Relaxed structures from a DFT study of an As vacancy near the interface of Al2O3 on cation-terminated In0.5Ga0.5As(001)

They can include metastable forms and reference structures, such as a clean host or a free molecule. Learned potentials proposed many of the starting structures, and made any amorphous part.

A periodic cell (Al58As47Ga28H2In28O98, charge +2, net moment 1 μB), relaxed in r2SCAN:
261
Lattice="11.849 0 0 0 11.7451 0 0.4268 0.5867 31.418" pbc="T T T"
In 0.476 0.13 0.035
In 6.528 5.628 0.003
Ga 9.101 3.142 0.096
O 7.879 10.6 0.137
Ga 2.657 3.323 0.241
In 11.45 6.587 0.263
In 6.134 0.058 0.464
Ga 2.906 9.166 0.834
Ga 8.977 9.273 0.839
As 4.387 4.737 1.526
As 7.657 1.806 1.664
As 10.261 4.711 1.668
As 7.538 7.459 1.744
As 1.688 1.66 1.827
As 1.556 7.461 1.829
As 10.556 10.778 1.877
As 4.421 10.614 2.007
In 0.042 3.2 3.12
In 5.924 3.253 3.08
Ga 9.022 0.348 3.228
Ga 3.102 6.068 3.199
Ga 8.881 6.063 3.249
In 5.995 8.941 3.28
In 0.075 9.1 3.309
Ga 3.002 0.325 3.399
As 1.683 4.609 4.644
As 7.634 10.513 4.63
As 4.46 1.774 4.724
As 10.309 1.819 4.726
As 7.524 4.606 4.701
As 4.335 7.571 4.743
As 10.292 7.559 4.684
As 1.684 10.514 4.801
In 6.028 0.207 6.145
In 11.925 6.093 6.132
In 11.881 0.276 6.173
Ga 3.028 3.179 6.174
Ga 8.915 3.2 6.204
In 5.968 6.103 6.184
Ga 8.944 9.045 6.156
Ga 3.016 9.041 6.251
As 1.666 1.705 7.648
As 10.305 4.657 7.644
As 7.567 7.588 7.641
As 10.299 10.515 7.63
As 7.585 1.687 7.658
As 4.374 4.632 7.653
As 1.64 7.548 7.664
As 4.414 10.512 7.656
Ga 3.027 0.219 9.119
Ga 8.947 0.217 9.129
In 5.972 3.154 9.122
In 11.896 3.166 9.117
Ga 3.006 6.072 9.127
Ga 8.93 6.116 9.115
In 11.869 9.028 9.113
In 5.957 9.014 9.157
As 4.379 1.688 10.598
As 10.322 1.685 10.6
As 1.642 4.627 10.603
As 7.543 4.658 10.591
As 4.365 7.497 10.613
As 10.309 7.536 10.599
As 1.651 10.474 10.569
As 7.57 10.494 10.585
Ga 8.932 3.189 12.017
Ga 2.941 8.923 12.045
Ga 8.911 8.995 12.033
In 6.016 0.25 12.069
Ga 3.024 3.168 12.051
In 11.935 6.107 12.11
In 11.934 11.942 12.068
In 5.93 6.051 12.172
As 4.348 10.426 13.361
As 7.6 1.777 13.52
As 10.295 10.453 13.457
As 1.703 1.711 13.566
As 4.299 4.549 13.644
As 10.291 4.649 13.553
As 7.611 7.513 13.553
As 1.581 7.567 13.665
In 11.616 2.856 14.872
In 5.959 9.059 14.861
Ga 3.023 11.798 14.872
Ga 9.009 11.997 14.858
In 5.975 3.161 15.086
Ga 9.016 6.131 15.133
In 11.634 8.898 15.083
In 2.815 5.908 15.458
As 7.595 10.585 16.187
As 4.668 1.21 16.301
As 1.526 10.492 16.278
As 4.574 7.595 16.497
As 10.354 1.441 16.614
As 7.661 4.531 16.554
As 10.421 7.327 16.782
Ga 8.862 9.044 17.539
Ga 2.918 8.97 17.576
In 6.521 6.485 17.827
Ga 8.916 2.868 18.021
In 6.469 11.942 18.118
In 0.513 12.065 18.11
Ga 3.498 1.926 18.175
Ga 1.982 5.735 18.152
O 1.612 7.636 18.209
O 7.429 8.213 18.472
O 1.68 2.059 18.555
O 7.912 1.526 18.939
O 4.445 3.296 18.982
H 9.722 3.728 19.019
O 3.107 10.058 18.977
O 8.761 10.267 19.096
O 3.445 5.97 19.445
O 0.973 4.735 19.54
O 4.121 0.847 19.625
Al 0.888 8.287 19.652
O 5.881 10.499 19.692
Al 4.71 4.789 19.792
O 6.121 5.859 19.805
O 11.317 9.284 19.769
Al 7.289 9.392 19.804
Al 1.258 3.01 19.991
O 11.712 11.737 20.03
Al 10.184 10.719 20.139
Al 4.101 10.866 20.114
O 11.832 7.086 20.621
Al 4.455 2.288 20.726
O 11.569 2.604 20.742
Al 8.054 1.504 20.767
O 2.268 8.311 20.811
O 6.325 2.215 20.938
Al 3.163 6.843 20.966
O 9.636 0.588 21.11
O 2.662 2.983 21.08
Al 0.51 5.531 21.093
O 7.192 8.294 21.227
O 4.821 4.059 21.41
Al 6.26 6.755 21.368
Al 10.912 8.446 21.43
O 8.61 3.149 21.482
O 9.536 9.683 21.473
Al 11.49 0.924 21.652
O 3.261 10.623 21.752
Al 10.353 3.328 21.877
Al 6.801 3.715 21.944
O 2.162 5.664 21.872
O 4.598 6.957 21.931
O 7.414 11.94 21.934
O 11.001 4.969 22.102
O 4.376 1.16 22.21
Al 2.177 9.274 22.331
O 1.323 0.964 22.376
Al 3.088 4.136 22.442
O 6.989 5.481 22.361
O 9.847 7.459 22.48
O 0.355 9.15 22.473
Al 8.45 8.64 22.555
Al 6.06 1.083 22.658
Al 9.039 11.518 22.817
Al 2.909 12.058 22.855
O 10.908 11.506 23.041
O 11.077 2.347 23.169
O 6.576 2.721 23.383
Al 10.331 6.055 23.414
O 2.876 8.122 23.537
O 1.639 3.805 23.593
O 4.181 4.805 23.693
O 8.569 10.024 23.731
Al 1.132 2.098 23.781
Al 3.821 6.606 23.832
Al 11.875 10.302 23.811
O 8.888 1.226 23.934
O 7.603 7.74 23.866
Al 7.344 6.03 24.045
O 1.874 10.408 23.991
O 9.015 5.213 24.204
O 6.241 0.482 24.403
O 2.85 1.329 24.354
O 11.777 6.398 24.388
Al 7.39 1.808 24.632
Al 1.204 5.156 24.725
O 5.3 6.853 24.733
Al 10.369 1.71 24.867
Al 2.443 9.021 25.016
Al 8.199 8.98 25.143
O 12.142 1.49 25.204
Al 5.095 4.684 25.227
O 6.859 4.828 25.237
O 2.647 6.006 25.233
O 11.067 9.602 25.207
O 6.39 9.581 25.422
O 9.5 7.615 25.562
O 10.298 3.393 25.738
Al 8.602 4.176 25.692
Al 11.431 7.814 25.673
Al 3.737 1.499 25.887
Al 5.432 8.192 25.903
Al 6.118 11.255 25.882
O 4.681 3.058 25.952
O 7.883 2.566 26.088
O 1.284 8.361 26.143
O 3.757 8.808 26.146
O 9.79 0.535 26.255
O 1.077 4.345 26.299
O 4.609 11.841 26.552
O 8.634 9.744 26.722
Al 10.327 10.543 26.689
Al 0.775 1.09 26.825
O 4.573 5.389 26.882
Al 2.661 5.148 27.011
O 11.191 6.605 27.023
O 12.13 11.214 27.04
O 2.429 1.532 27.119
Al 11.455 3.706 27.076
Al 9.424 6.685 27.055
O 6.633 7.496 27.069
O 8.795 5.061 27.243
O 6.982 12.096 27.219
Al 8.507 1.298 27.365
Al 2.635 8.151 27.538
Al 4.899 3.697 27.723
O 11.584 2.11 27.853
O 1.962 6.508 27.953
Al 5.648 6.356 28.1
Al 7.68 8.858 28.05
O 3.144 3.854 28.201
O 10.866 9.477 28.203
O 4.218 7.616 28.329
O 6.325 4.637 28.44
Al 12.155 6.247 28.426
Al 5.445 12.156 28.365
O 4.944 2.135 28.474
O 8.888 2.688 28.539
O 8.908 7.48 28.476
O 6.113 9.729 28.458
O 1.998 9.568 28.645
Al 0.398 10.456 28.599
Al 8.067 4.236 28.704
O 11.788 4.536 28.674
Al 3.11 1.997 28.757
O 9.26 12.067 28.814
Al 10.562 1.466 29.206
O 3.741 11.942 29.157
Al 5.215 8.584 29.413
Al 10.04 8.498 29.461
O 8.486 9.52 29.536
O 6.181 7.115 29.74
O 11.483 7.213 29.669
Al 3.049 10.501 29.743
O 11.772 11.815 29.696
Al 8.096 11.176 29.786
O 6.544 12.058 29.838
O 1.748 2.178 29.918
Al 0.651 3.574 30.016
O 8.34 4.754 30.432
O 10.911 2.71 30.568
O 4.186 9.387 30.567
H 4.14 3.283 30.695
O 1.488 4.682 31.087
O 10.476 8.799 31.197
O 2.14 10.782 31.227

A periodic cell (Al58As47Ga28H2In28O98, charge +2, net moment 1 μB), relaxed in r2SCAN:
261
Lattice="11.849 0 0 0 11.7451 0 0.4268 0.5867 31.418" pbc="T T T"
In 0.48 0.137 0.03
In 6.532 5.636 -0.001
Ga 9.104 3.148 0.093
O 7.879 10.604 0.136
Ga 2.659 3.334 0.236
In 11.456 6.594 0.259
In 6.138 0.067 0.461
Ga 2.91 9.174 0.832
Ga 8.984 9.281 0.835
As 4.391 4.75 1.525
As 7.662 1.814 1.665
As 10.266 4.719 1.665
As 7.544 7.468 1.741
As 1.693 1.67 1.824
As 1.561 7.47 1.83
As 10.559 10.789 1.877
As 4.424 10.624 2.006
In 0.049 3.212 3.118
In 5.93 3.267 3.078
Ga 9.03 0.361 3.23
Ga 3.111 6.083 3.202
Ga 8.889 6.076 3.246
In 6.004 8.954 3.277
In 0.083 9.113 3.307
Ga 3.009 0.339 3.397
As 1.69 4.623 4.642
As 7.641 10.527 4.63
As 4.466 1.79 4.723
As 10.317 1.834 4.727
As 7.532 4.622 4.7
As 4.345 7.59 4.746
As 10.299 7.573 4.682
As 1.691 10.531 4.8
In 6.038 0.227 6.145
In 0.087 6.11 6.13
In 11.892 0.294 6.174
Ga 3.038 3.198 6.175
Ga 8.924 3.219 6.205
In 5.983 6.124 6.185
Ga 8.956 9.063 6.156
Ga 3.029 9.066 6.252
As 10.315 4.678 7.645
As 7.584 7.608 7.644
As 10.309 10.534 7.631
As 1.676 1.727 7.652
As 7.593 1.708 7.659
As 4.385 4.655 7.65
As 1.649 7.573 7.659
As 4.422 10.542 7.662
Ga 8.958 0.239 9.128
Ga 3.039 0.253 9.131
In 5.982 3.179 9.121
In 11.903 3.185 9.12
Ga 3.019 6.101 9.118
Ga 8.95 6.139 9.123
In 11.883 9.05 9.114
In 5.975 9.043 9.153
As 4.385 1.733 10.614
As 10.329 1.705 10.604
As 1.648 4.662 10.592
As 7.559 4.678 10.59
As 4.38 7.525 10.601
As 10.332 7.561 10.612
As 1.659 10.501 10.573
As 7.585 10.521 10.588
Ga 8.94 3.207 12.023
Ga 2.965 8.955 12.032
Ga 8.93 9.025 12.036
In 6.029 0.283 12.065
Ga 3.02 3.226 12.058
In 11.955 6.122 12.124
In 11.941 11.966 12.078
In 5.952 6.086 12.157
As 4.36 10.46 13.353
As 7.594 1.812 13.531
As 7.624 7.541 13.549
As 10.314 10.467 13.474
As 1.706 1.755 13.558
As 10.3 4.667 13.555
As 4.302 4.625 13.657
As 1.625 7.588 13.673
Ga 3.032 11.846 14.85
In 11.628 2.886 14.889
In 5.965 9.085 14.852
Ga 9.005 12.016 14.861
In 5.96 3.2 15.106
Ga 9.014 6.143 15.126
In 11.663 8.914 15.113
Ga 2.99 6.111 15.184
As 7.591 10.602 16.195
As 4.668 1.233 16.298
As 1.536 10.552 16.255
As 4.526 7.584 16.427
As 10.346 1.466 16.616
As 7.664 4.55 16.557
As 10.417 7.327 16.777
Ga 2.893 8.998 17.541
Ga 8.843 9.034 17.532
In 1.914 5.627 17.843
In 6.471 6.481 17.812
Ga 8.907 2.877 18.038
O 1.569 7.747 18.13
In 6.451 11.95 18.136
In 0.488 12.073 18.106
Ga 3.49 1.917 18.181
O 7.377 8.22 18.438
O 1.675 2.038 18.572
O 7.912 1.523 18.943
O 3.188 10.058 18.936
O 4.437 3.289 18.979
H 9.709 3.745 19.031
O 8.757 10.239 19.09
O 3.457 5.969 19.423
O 4.142 0.841 19.618
O 0.917 4.659 19.575
Al 0.873 8.269 19.626
O 5.902 10.509 19.711
Al 4.698 4.786 19.789
O 6.127 5.841 19.793
O 11.302 9.263 19.767
Al 7.283 9.376 19.799
Al 1.242 2.97 20.024
O 11.706 11.709 20.024
Al 10.176 10.693 20.138
Al 4.118 10.861 20.118
O 11.829 7.064 20.602
Al 4.454 2.279 20.73
Al 8.05 1.489 20.775
O 11.547 2.55 20.757
O 2.26 8.302 20.78
O 6.321 2.204 20.94
Al 3.155 6.828 20.929
O 9.625 0.558 21.107
O 2.662 2.953 21.093
Al 0.506 5.508 21.083
O 7.192 8.273 21.216
O 4.817 4.047 21.405
Al 6.251 6.738 21.357
Al 10.91 8.423 21.421
O 8.608 3.132 21.489
O 9.529 9.659 21.469
Al 11.481 0.891 21.65
O 3.253 10.61 21.738
Al 10.35 3.308 21.886
Al 6.796 3.703 21.943
O 2.162 5.655 21.862
O 4.587 6.947 21.915
O 7.408 11.932 21.944
O 11 4.949 22.104
O 4.373 1.135 22.208
Al 2.172 9.255 22.308
O 1.313 0.945 22.378
Al 3.083 4.128 22.436
O 6.983 5.47 22.357
O 9.845 7.439 22.475
O 0.351 9.132 22.467
Al 8.449 8.623 22.551
Al 6.053 1.071 22.665
Al 9.031 11.506 22.821
Al 2.899 12.038 22.856
O 10.901 11.488 23.037
O 11.071 2.339 23.188
O 6.569 2.711 23.384
Al 10.33 6.036 23.41
O 2.873 8.114 23.523
O 1.635 3.795 23.589
O 4.179 4.796 23.686
O 8.567 10.009 23.727
Al 1.124 2.088 23.779
Al 3.82 6.598 23.805
Al 11.874 10.287 23.804
O 8.885 1.214 23.941
O 7.599 7.73 23.863
Al 7.339 6.02 24.04
O 1.873 10.4 23.98
O 9.01 5.203 24.203
O 6.237 0.476 24.41
O 2.847 1.318 24.352
O 11.773 6.389 24.387
Al 7.388 1.801 24.634
Al 1.204 5.149 24.718
O 5.295 6.844 24.721
Al 10.367 1.707 24.873
Al 2.442 9.009 25.002
Al 8.196 8.971 25.14
O 12.14 1.485 25.209
Al 5.088 4.683 25.221
O 6.852 4.822 25.236
O 2.648 5.999 25.223
O 11.066 9.596 25.204
O 6.388 9.575 25.419
O 9.496 7.61 25.56
O 10.293 3.389 25.745
Al 8.596 4.172 25.693
Al 11.429 7.806 25.667
Al 3.733 1.494 25.884
Al 5.429 8.182 25.891
Al 6.115 11.248 25.887
O 4.674 3.056 25.951
O 7.879 2.562 26.09
O 1.283 8.356 26.134
O 3.756 8.801 26.136
O 9.789 0.532 26.261
O 1.075 4.343 26.297
O 4.608 11.84 26.557
O 8.632 9.74 26.719
Al 10.327 10.538 26.686
Al 0.774 1.087 26.828
O 4.57 5.389 26.88
Al 2.659 5.147 27.005
O 11.187 6.604 27.023
O 12.128 11.21 27.04
O 2.428 1.529 27.12
Al 11.455 3.704 27.075
Al 9.42 6.682 27.054
O 6.628 7.493 27.065
O 8.789 5.06 27.243
O 6.98 12.091 27.224
Al 8.505 1.295 27.367
Al 2.632 8.151 27.53
Al 4.896 3.697 27.719
O 11.585 2.109 27.856
O 1.96 6.508 27.948
Al 7.677 8.857 28.047
Al 5.643 6.356 28.097
O 3.141 3.855 28.199
O 10.863 9.476 28.203
O 4.214 7.618 28.327
O 6.32 4.637 28.441
Al 12.154 6.248 28.422
Al 5.441 12.157 28.365
O 4.943 2.137 28.475
O 8.886 2.687 28.543
O 8.904 7.478 28.476
O 6.112 9.729 28.458
O 1.995 9.568 28.643
Al 0.395 10.456 28.6
Al 8.063 4.236 28.703
O 11.787 4.537 28.673
Al 3.109 1.999 28.754
O 9.257 12.067 28.818
Al 10.558 1.468 29.206
O 3.739 11.944 29.159
Al 5.212 8.585 29.41
Al 10.037 8.498 29.459
O 8.483 9.518 29.536
O 6.177 7.116 29.737
O 11.481 7.213 29.667
Al 3.046 10.501 29.74
O 11.771 11.816 29.697
Al 8.091 11.174 29.784
O 6.54 12.058 29.839
O 1.75 2.181 29.92
Al 0.652 3.576 30.013
O 8.339 4.757 30.431
O 10.912 2.713 30.569
O 4.185 9.389 30.566
H 4.143 3.295 30.693
O 1.488 4.688 31.084
O 10.481 8.805 31.194
O 2.139 10.784 31.226

A periodic cell (Al58As47Ga28H2In28O98, charge +1), relaxed in r2SCAN:
261
Lattice="11.849 0 0 0 11.7451 0 0.4268 0.5867 31.418" pbc="T T T"
In 0.466 0.144 0.047
In 6.512 5.655 0.011
Ga 9.087 3.163 0.099
O 7.872 10.616 0.137
Ga 2.653 3.348 0.247
In 11.434 6.61 0.268
In 6.129 0.078 0.469
Ga 2.895 9.184 0.837
Ga 8.97 9.293 0.85
As 4.379 4.761 1.53
As 7.647 1.83 1.665
As 10.25 4.729 1.668
As 7.526 7.484 1.747
As 1.678 1.688 1.826
As 1.543 7.484 1.83
As 10.549 10.798 1.883
As 4.411 10.635 2.003
In 11.886 3.226 3.126
In 5.917 3.277 3.084
Ga 9.018 0.375 3.227
Ga 3.095 6.098 3.2
Ga 8.873 6.087 3.247
In 5.986 8.97 3.286
In 0.071 9.125 3.317
Ga 2.998 0.353 3.394
As 1.678 4.64 4.647
As 7.63 10.543 4.632
As 4.455 1.797 4.726
As 10.304 1.844 4.73
As 7.516 4.636 4.704
As 4.33 7.598 4.75
As 10.287 7.58 4.685
As 1.679 10.55 4.801
In 6.026 0.237 6.141
In 11.924 6.124 6.128
Ga 8.944 9.073 6.143
In 11.879 0.306 6.172
Ga 3.026 3.21 6.162
Ga 8.911 3.229 6.194
In 5.969 6.135 6.182
Ga 3.016 9.081 6.24
As 1.663 1.743 7.65
As 4.372 4.662 7.65
As 10.303 4.685 7.643
As 7.571 7.623 7.643
As 10.295 10.541 7.629
As 7.582 1.721 7.658
As 1.638 7.59 7.659
As 4.412 10.549 7.662
Ga 8.945 0.249 9.11
Ga 3.027 0.265 9.108
In 5.968 3.188 9.109
In 11.89 3.196 9.11
Ga 3.008 6.114 9.098
Ga 8.939 6.152 9.102
In 5.964 9.055 9.143
In 11.871 9.062 9.103
As 4.375 1.737 10.607
As 10.318 1.71 10.6
As 1.637 4.676 10.586
As 7.551 4.688 10.581
As 4.37 7.531 10.597
As 10.318 7.57 10.605
As 1.649 10.516 10.566
As 7.575 10.532 10.585
Ga 3.008 3.233 12.034
Ga 8.929 3.215 12.002
Ga 2.957 8.97 12.008
Ga 8.921 9.034 12.019
In 11.93 0.23 12.064
In 6.017 0.292 12.051
In 5.945 6.093 12.137
In 11.943 6.134 12.106
As 4.35 10.466 13.348
As 7.585 1.82 13.523
As 10.289 4.676 13.545
As 7.616 7.547 13.541
As 10.307 10.471 13.468
As 1.7 1.765 13.552
As 4.297 4.624 13.643
As 1.613 7.605 13.66
In 5.956 9.087 14.836
Ga 3.02 11.852 14.838
Ga 8.996 12.021 14.838
In 11.623 2.9 14.872
In 5.952 3.205 15.093
Ga 2.991 6.128 15.14
Ga 9.008 6.153 15.111
In 11.654 8.92 15.106
As 7.59 10.6 16.182
As 4.659 1.238 16.297
As 1.528 10.56 16.257
As 4.514 7.585 16.416
As 7.656 4.556 16.549
As 10.332 1.481 16.6
As 10.412 7.325 16.774
Ga 2.883 9.001 17.532
Ga 8.835 9.03 17.519
In 1.897 5.629 17.821
In 6.458 6.484 17.797
Ga 8.897 2.887 18.025
In 0.46 0.35 18.086
O 1.561 7.751 18.129
In 6.454 11.951 18.11
Ga 3.476 1.919 18.177
O 7.363 8.224 18.43
O 1.662 2.048 18.571
O 7.903 1.529 18.937
O 3.202 10.036 18.94
O 4.424 3.289 18.984
H 9.698 3.744 19.029
O 8.751 10.238 19.084
O 3.443 5.972 19.421
O 4.111 0.846 19.623
O 0.904 4.665 19.58
Al 0.862 8.271 19.621
O 5.899 10.525 19.708
Al 4.685 4.792 19.782
O 6.115 5.847 19.787
O 11.294 9.267 19.77
Al 7.272 9.382 19.786
Al 1.231 2.979 20.022
O 11.694 11.714 20.014
Al 10.166 10.696 20.129
Al 4.113 10.867 20.112
O 11.817 7.07 20.604
Al 4.439 2.286 20.724
Al 8.039 1.496 20.765
O 11.537 2.554 20.758
O 2.244 8.307 20.782
O 6.309 2.209 20.936
Al 3.144 6.835 20.922
O 9.615 0.564 21.102
O 2.65 2.962 21.095
Al 0.496 5.514 21.082
O 7.182 8.281 21.208
Al 6.239 6.746 21.348
O 4.808 4.055 21.402
Al 10.901 8.43 21.42
O 8.597 3.137 21.485
O 9.521 9.668 21.468
Al 11.472 0.892 21.637
O 3.244 10.617 21.737
Al 10.34 3.312 21.884
Al 6.783 3.71 21.936
O 2.153 5.665 21.864
O 4.576 6.957 21.911
O 7.399 11.94 21.941
O 10.989 4.955 22.103
O 4.363 1.145 22.208
Al 2.161 9.263 22.306
O 1.301 0.952 22.375
Al 3.072 4.137 22.434
O 6.972 5.478 22.35
O 9.833 7.446 22.473
Al 8.437 8.631 22.544
O 0.341 9.138 22.47
Al 6.044 1.081 22.659
Al 9.023 11.513 22.814
Al 2.889 12.048 22.852
O 10.893 11.496 23.031
O 11.06 2.353 23.192
O 6.561 2.72 23.379
Al 10.318 6.043 23.406
O 2.862 8.125 23.523
O 1.623 3.803 23.588
O 4.168 4.806 23.682
O 8.555 10.017 23.722
Al 1.108 2.095 23.775
Al 3.806 6.608 23.799
Al 11.863 10.296 23.803
O 8.878 1.219 23.936
O 7.586 7.738 23.858
Al 7.329 6.027 24.033
O 1.86 10.409 23.98
O 8.998 5.211 24.2
O 2.834 1.328 24.349
O 6.229 0.483 24.404
O 11.76 6.396 24.386
Al 7.38 1.808 24.626
Al 1.19 5.155 24.717
O 5.278 6.855 24.719
Al 10.355 1.719 24.874
Al 2.429 9.019 25.001
Al 8.182 8.98 25.135
O 12.129 1.491 25.207
Al 5.074 4.7 25.221
O 6.839 4.835 25.232
O 2.634 6.007 25.219
O 11.052 9.606 25.203
O 6.373 9.584 25.413
O 9.483 7.619 25.558
O 10.281 3.402 25.747
Al 8.583 4.183 25.694
Al 11.415 7.815 25.667
Al 3.721 1.506 25.881
O 4.659 3.071 25.946
Al 5.414 8.194 25.89
Al 6.105 11.258 25.884
O 7.869 2.571 26.08
O 1.269 8.365 26.131
O 3.741 8.812 26.136
O 9.775 0.543 26.26
O 1.062 4.351 26.295
O 4.596 11.851 26.548
O 8.617 9.752 26.712
Al 10.313 10.55 26.685
Al 0.762 1.096 26.827
O 4.554 5.403 26.878
Al 2.644 5.157 27.004
O 11.173 6.615 27.024
O 12.117 11.219 27.04
O 2.416 1.54 27.116
Al 11.443 3.714 27.079
Al 9.406 6.695 27.054
O 6.613 7.504 27.061
O 8.771 5.075 27.241
O 6.97 12.103 27.219
Al 8.492 1.311 27.369
Al 2.618 8.161 27.532
Al 4.882 3.708 27.717
O 11.568 2.115 27.852
O 1.943 6.518 27.945
Al 7.659 8.872 28.043
Al 5.629 6.369 28.099
O 3.129 3.865 28.194
O 10.847 9.489 28.201
O 4.198 7.626 28.327
O 6.303 4.65 28.438
Al 12.139 6.258 28.428
O 6.088 9.741 28.442
Al 5.432 12.164 28.366
O 4.93 2.145 28.466
O 8.857 2.704 28.534
O 8.888 7.495 28.472
O 1.983 9.578 28.641
Al 12.231 10.464 28.602
Al 8.046 4.253 28.707
O 11.776 4.546 28.672
Al 3.096 2.008 28.755
O 9.249 12.085 28.82
Al 10.561 1.47 29.214
O 3.728 11.952 29.152
Al 5.198 8.597 29.408
Al 10.018 8.512 29.46
O 8.464 9.537 29.525
O 6.168 7.132 29.734
O 11.464 7.226 29.668
Al 3.034 10.512 29.741
O 11.763 11.822 29.699
Al 8.086 11.193 29.791
O 6.53 12.067 29.838
O 1.73 2.186 29.91
Al 0.642 3.586 30.019
O 8.325 4.775 30.429
O 10.898 2.724 30.564
O 4.172 9.4 30.562
H 4.12 3.297 30.689
O 1.485 4.701 31.074
O 10.46 8.822 31.191
O 2.127 10.796 31.223
